Formula & Symmetry & Case & observed & Theory & Remark & Result \\
\hline
Cu$_2$CdSiSSe$_3$ & Cm, No. 8 & - & - & EV93 & doubtful & mean electronic relative permittivity 7.885; long-wavelength refractive index (mean over directions) 2.808 \\
magnesium sulfide (MgS) & P6$_3$mc, No. 186 & under 10 GPa & MgS (Fm-3m) at ambient pressure: refractive index = 2.268 (at 589 nm, 298 K); MgS (rock-salt, Fm-3m) at ambient pressure: electronic permittivity = 5.11 & r2SCAN+D3(BJ) & - & mean electronic relative permittivity 3.835; long-wavelength refractive index (mean over directions) 1.958; birefringence (extraordinary less ordinary index) 0.003 \\